Calculated properties

Compound & Symmetry & Case & Functional & Electron affinity χ [eV] \\
\hline
K2S & Fm-3m & (111) surface, 4.3 Å film & HSEsol & 1.1 \\